Simulation summary

| Crystal | Case | Method | Remark | Change in s-orbital occupation in the atomic sphere relative to the same atom in the defect-free structure |
|---|---|---|---|---|
| amorphous InGaZnO₄ | In atom (with a share of the trapped electrons; neighbours O at 2.01, 2.17 and 2.22 Å; nearest metal In at 2.81 Å; 2.04 Å from the defect) at an O vacancy (charge 0; the missing O was bonded to 3 In and 1 Zn; nearest metals In at 1.5 Å, In at 2.0 Å, In at 2.4 Å, Zn at 2.5 Å and Zn at 3.1 Å) | r²SCAN | a learned potential made the glass | 0.11 |